DFT results

1. rock-salt HfC in Fm-3m, Bi substituting for Hf, 1 in 16: DFT-PBEsol substitution energy 8.01 eV
2. tetragonal RuPt$_2$(001) in I4/mmm, 17.5 Å film: r2SCAN+SOC density of states within about 0.2 eV of the Fermi level 1.248 states/eV per atom
3. monoclinic Zr$_3$Nb$_4$N$_7$ in Cm: DFT (r2SCAN) density of states within about 0.4 eV of the Fermi level 0.281 states/eV per atom
4. tetragonal NiCu(001) in I4$_1$/amd, 12.2 Å film: hybrid DFT (HSE06) (remark: doubtful: it includes the strain energy of another functional's geometry) surface energy 0.08 J/m2
5. WVS3Se in P3m1, no. 156, neutral native Se interstitial (Se(i)), 36-atom supercell, referenced to the pure elements: r2SCAN+D3(BJ) formation energy 1.93 eV
6. orthorhombic Ti$_3$NbGe$_8$ in C222: DFT (r2SCAN) lattice constant a 8.638 Å, lattice constant b 8.773 Å, lattice constant c 5.037 Å
7. hexagonal Mg$_3$Zr$_4$(0001) in P6$_3$/m, 9.9 Å film: PET-OMAD-S (machine-learned potential) surface energy 1.27 J/m2
8. trigonal ZrTa$_2$SiC$_4$ in P3m1, Y substitutional on Zr (YZr), 1 in 4: DFT (r2SCAN) density of states within about 0.4 eV of the Fermi level 0.400 states/eV per atom
9. Mg2Ge2PSb3 in C2: GLLB-SC (remark: doubtful) mean electron effective mass 0.12 m_e
10. tetragonal TiNi$_5$As in P4/mmm: rev-vdW-DF2 density of states within about 0.4 eV of the Fermi level 0.522 states/eV per atom
11. rhombohedral Y$_6$MoO$_{12}$ in R$\bar{3}$, P substitutional on O (PO) (next to 4 Y), 1 in 36: r2SCAN0 calculated gap between filled and empty levels 1.925 eV, net spin moment of the cell 1 μB, largest spin moment on one atom 0.615 μB
12. orthorhombic CsLiBr$_2$ in Immm: DFT-PBEsol volume 33.0 Å³/atom